Calculated properties

At the HSE level, ZnBeO2 (I-42d, No. 122) shows a volume of 9.0 Å³ per atom.
At the r²SCAN level, BaPdIn6 (P4/mmm, No. 123) shows a surface energy of the lowest termination of the easiest face of 0.63 J/m².
At the r²SCAN+U level, LiMoO3 (Cc, No. 9) shows a density of 4.90 g/cm³ and an energy above competing phases of 91 meV/atom.
At the r²SCAN level, the MgHf3(111) surface (Pm-3m, No. 221) shows a work function of 4.24 eV.
At the HSE level, TlTeS (P1, No. 1) shows a theoretical band gap of 1.29 eV.
At the r²SCAN+U+rVV10 level, perovskite lanthanum vanadium trioxide (Pnma, No. 62) shows a bulk modulus of 182 GPa.
According to r²SCAN+U, Ti7RuV16O32 (I-42m) has a volume of 11.1 Å³ per atom.
According to r²SCAN+rVV10, B_i in Hg2ZnSe3 (Cc, No. 9) has a binding energy of one added B atom of -2.58 eV, a volume that one added B atom takes up of 15.3 Å³ and a change of the cell's net moment with one B atom added of 0.00 μB.